Compound, Symmetry, System, Functional, Eg(HSE06) − Eg(G0W0) [eV]
rhombohedral AlCoH6, "R-3, rhombohedral", start: HSE06, derived from G0W0 from HSE06, -0.44